Simulation summary

According to PBEsol, NaLuPo2 in R-3m has an energy of formation of -0.96 eV per atom.
At the optB88-vdW level, W2SnSe5Te in Cm, #8 shows an energy of formation of -0.22 eV per atom.
At the MACE-MPA-0 (machine-learned potential) level, LuSbO3 in R3m shows an energy of formation of -2.65 eV per atom.
According to PBEsol, Ca3Li2Al in P4/mmm has an energy of formation of -0.07 eV per atom.
At the MACE-MPA-0 (machine-learned potential) level, RuAgGaAl in F-43m shows an energy of formation of -0.19 eV per atom.
At the r2SCAN level, ZnHg3S2Se2 in C2, #5 shows an energy of formation of -0.40 eV per atom.
According to OFR2, MnRu2As in Fm-3m, #225 has an energy of formation of -0.12 eV per atom.
According to MACE-MPA-0 (machine-learned potential), La2IrNi in R3m, #160 (remark: doubtful: it includes the strain energy of another functional's geometry) has an energy of formation of -0.46 eV per atom.
According to PBEsol, Cu2InAlO4 in P2/m has an energy of formation of -1.57 eV per atom.
According to LAK, Hf2CSb in R-3m, #166 has an energy of formation of -0.66 eV per atom.
According to r2SCAN, CaMgS2 in P4/mmm has an energy of formation of -2.01 eV per atom.
According to PBEsol, LaNiGa3 in I4mm, #107 has an energy of formation of -0.65 eV per atom.
At the SCAN+rVV10 level, Sr2In2O5 in P4/mmm shows an energy of formation of -2.34 eV per atom.
At the HSE06 level, Sr2Hf2ZrO8 in C2/m, #12 shows an energy of formation of -3.44 eV per atom.
At the N12 level, SrSnO3 in Cmcm shows an energy of formation of -2.17 eV per atom.
According to optB86b-vdW, yttrium zirconate in C2/m, #12 (remark: doubtful: it includes the strain energy of another functional's geometry) has an energy of formation of -3.66 eV per atom. As measured, Y2Zr2O7 (Fm-3m) has a formation enthalpy of -985.18 kcal/mol (298 K).